Simulation summary

When MoWTi2S2Se6 (space group Pmm2, No. 25) ((010)-plane biaxial strain: -2%) is calculated with r2SCAN+D3(BJ), the lowest optical phonon at the zone centre (negative if imaginary) is 22.90 cm⁻¹.

We ran DFT (PBEsol) on Mn4SSe3 (space group Cm, No. 8) (remark: not the ground state) and found that its volume is 23.5 Å³/atom.